r2SCAN+rVV10 run on NaTl4O2I [P-1, #2] finished: formation energy per atom = -0.80 eV per atom
r²SCAN run on Sr3RuO6 (strontium ruthenium oxide) [P2_1/c, #14] finished: formation energy per atom = -2.33 eV per atom
r2SCAN+rVV10 run on AgBe3S4 (silver beryllium sulfide) [R3m, #160] (remark: the magnetic order is undecided) finished: net magnetic moment μ = 0.00 μB per atom
r2SCAN+rVV10 run on NaF2 (sodium fluoride) [I4/mmm, #139] finished: formation energy per atom = -2.00 eV per atom
r2SCAN+rVV10 run on β-indium(III) selenide finished: formation energy per atom = -0.66 eV per atom [lab value: In2Se3 (hexagonal): formation enthalpy -326.4 kJ/mol (298 K)]
PBE run on Ti2Fe3Al2 [P6/mmm] finished: volume per atom = 13.6 Å^3/atom
r2SCAN+rVV10 run on MgAs2Br2 [P-3m1, #164] finished: density = 4.22 g/cm³, energy relative to competing phases = 29 meV per atom, cohesion energy = 3.18 eV per atom
r2SCAN+rVV10 run on AgScSe2 [R-3m], no spin finished: formation energy per atom = -1.19 eV per atom
r²SCAN run on KPdPtZn3 intermetallic [P-6m2, #187] finished: net magnetic moment μ = 0.00 μB per atom
HSE06 run on Rb3N2Br9 [P4/mmm] finished: theoretical bandgap energy = 2.59 eV
r2SCAN+rVV10 run on Nb9Se [C2/m] finished: density = 8.52 g/cm³, energy relative to competing phases = 58 meV per atom, cohesion energy = 6.50 eV per atom, electronic DOS g(EF) = 1.00 per eV per atom
HSEsol run on NaHgSb (sodium mercury antimonide) [P6_3/mmc, #194] finished: theoretical bandgap energy = 0.00 eV
HSE06 run on Cu3(NH3)4Br4 [I4/m, #87] finished: formation energy per atom = -0.49 eV per atom
r²SCAN run on K3NaPt2C4 [P63mc] finished: net magnetic moment μ = 0.00 μB per atom
r²SCAN run on ZrNiAs [P-62m] finished: density = 8.04 g/cm³, energy relative to competing phases = 88 meV per atom, cohesion energy = 5.28 eV per atom, electronic DOS g(EF) = 0.83 per eV per atom
HSE06 run on ZnHfN2 (zinc hafnium nitride) [Pna2_1, #33] finished: theoretical bandgap energy = 3.70 eV